{"compound": "low-density non-crystalline InGaZnO4 (mass density 5.53 g/cm³)", "system": "O atom (bonded to 1 In, 1 Ga and 1 Zn at 1.78 to 2.15 Å), quenched structure 4, no defects", "method": "HSE06 on r²SCAN geometries", "remark": "such values missed their lab check; a learned potential made the glass", "NQCC C_Q for ¹⁷O [MHz]": 5.55}